First-principles data

We ran PBEsol on rhombohedral Ca₂Pd₃Si (R3̄m, rhombohedral) and found that its incompressibility is 108 GPa. We ran PBEsol on cubic Mg₇Sn (Fm3̄m, cubic) and found that its incompressibility is 40 GPa. When HfZrSnS6 (Cm) is calculated with rVV10, the incompressibility is 37 GPa. When HfSi3CGe3 (R3m) is calculated with PBEsol, the incompressibility is 97 GPa. When cubic MoPdTiZr (F4̄3m, cubic) is calculated with PET-MAD-S 1.6 (machine-learned potential), the incompressibility is 146 GPa. When TaNb (Fd-3m) is calculated with PBEsol, the incompressibility is 197 GPa. We ran PET-MAD-S 1.6 (machine-learned potential) on Ag5BiF8 (C2/m) and found that its incompressibility is 41 GPa. We ran MACE-MPA-0 (machine-learned potential) on Ni5AgSn2 (Amm2) and found that its incompressibility is 140 GPa. When monoclinic ordered P₂Se₀.₂₅S₀.₇₅ (Cm, monoclinic) is calculated with rVV10, the incompressibility is 29 GPa. We ran PET-OMat-S (machine-learned potential) on orthorhombic AsB₄PSb₂ (Pmm2, orthorhombic) and found that its incompressibility is 116 GPa. When Zn2GeTe4 (I-42m) is calculated with MACE-MPA-0+D3(BJ) (machine-learned potential), the incompressibility is 32 GPa. We ran MACE-MPA-0 (machine-learned potential) on tetragonal AlIr₂TiY (I4̄m2, tetragonal) and found that its incompressibility is 137 GPa.